[MS2] zinc blende SnC [F-43m], (110) facet, slab thickness 9.0 Å, H-passivated: IP = 4.66 eV